First-principles data

Formula & Space group & System & Theory & Remark & P 2p core-electron binding energy shift (ΔCEBE) relative to the pristine lattice [eV] \\
\hline
indium phosphide (InP) & - & point defect Re$_\text{In}$, charge 0, atom: P with 1 Re at 2.30 Å and 3 In at 2.61 Å, 2.3 Å from the defect & HSE06 ΔSCF on r2SCAN geometries & such values missed their lab check, which had only other elements; one k-point can split like atoms by about 0.3 eV & 0.18 \\
zinc-blende GaP & F-43m & O on P's site next to a vacancy of Ga, charge -2, atom: P with 3 Ga at 2.31 to 2.32 Å, 2.1 Å from the defect & PBEsol ΔSCF on r2SCAN geometries & such values missed their lab check, which had only other elements; one k-point can split like atoms by about 0.3 eV & -1.30 \\